First-principles data

diamond cubic Si (Fd-3m), Ga on Si's site next to Pt on Si's site, net spin 1 μB at charge 0 and 0 μB at charge -1 | r²SCAN (remark: the spin is unsure; such barriers missed their lab check, and real ones can be far lower) | Marcus capture barrier (electron capture at charge 0) 0.00 eV | Marcus capture barrier (hole capture at charge -1) 0.38 eV
monoclinic HfO2 (P21/c), interstitial Ir, net spin 1 μB at charge 0 and 0 μB at charge -1, in a metastable form at charge 0 | HISS (remark: one charge is never the lowest (negative U); the host also self-traps holes; such barriers missed their lab check, and real ones can be far lower) | Marcus capture barrier (hole capture at charge -1) 1.95 eV
GaN, Ga monovacancy, net spin 0 μB at charge +1 and 1 μB at charge 0, in a metastable form at charge 0 | HISS (remark: the spin is unsure; may be a broken-symmetry spin state; other motions may carry the capture; such barriers missed their lab check, and real ones can be far lower) | Marcus capture barrier (electron capture at charge +1) 1.45 eV
alpha-Al2O3, C interstitial defect, net spin 1 μB at charge +3 and 0 μB at charge +2 | HSE06 (remark: the same atoms are lower as another defect; such barriers missed their lab check, and real ones can be far lower) | Marcus capture barrier (electron capture at charge +3) 0.99 eV | classical capture barrier from the configuration-coordinate curves (hole capture at charge +2) 0.00 eV | Marcus capture barrier (hole capture at charge +2) 0.00 eV
β-N4Si3, Fe interstitial defect, net spin 2 μB at charge 0 and 3 μB at charge -1, in a metastable form at charge 0 | HSE06 (remark: a lower electronic state was found; other motions may carry the capture; such barriers missed their lab check, and real ones can be far lower) | Marcus capture barrier (electron capture at charge 0) 1.12 eV
alpha-quartz SiO2 (P3221), interstitial Fe, net spin 4 μB at charge +2 and 3 μB at charge +1 | HISS (remark: a real capture probably passes through an excited state; one vibration describes it poorly; such barriers missed their lab check, and real ones can be far lower) | Marcus capture barrier (electron capture at charge +2) 2.50 eV | Marcus capture barrier (hole capture at charge +1) 2.21 eV
4H-SiC (P63mc), O on C's site next to a vacancy of Si, on the hexagonal site of C and the quasi-cubic site of Si, net spin 1 μB at charge +1 and 2 μB at charge 0 | HISS (remark: may be a broken-symmetry spin state; such barriers missed their lab check, and real ones can be far lower) | Marcus capture barrier (electron capture at charge +1) 2.40 eV | classical capture barrier from the configuration-coordinate curves (hole capture at charge 0) 0.81 eV | Marcus capture barrier (hole capture at charge 0) 1.00 eV